DFT results

TiN(111), with a full layer of F in the places of the next N, recoil ejection of N from the surface, kick along the outward normal to the N atom, which has 6 N-Ti bonds to the surface and lies 2.45 Å below the highest atom, 0.93 nm² cell at 0 K, one trajectory after a recoil of 17.59 eV; r2SCAN molecular dynamics; magnetic moment within the N's atomic spheres (at 37.02 fs) 1.47 μB; magnetic moment within the N's atomic spheres (at 48.81 fs) 1.73 μB; magnetic moment within the N's atomic spheres (at 60.76 fs) 1.85 μB; magnetic moment within the N's atomic spheres (at 77.08 fs) 1.90 μB